Calculated properties

Crystal; System; Method; Remark; Initial-state adsorption energy ΔE_ads (negative if energetically favourable) [eV]; Reaction energy ΔE (separated reactants → product) [eV]
Si(111):Cl; reaction GeCl2(g) + Cl* → GeCl3* (insertion in a surface bond) at a surface Si atom, slab area 1.15 nm² per cell; RPBE//r²SCAN+rVV10; not checked against measurements; 0.14; 1.45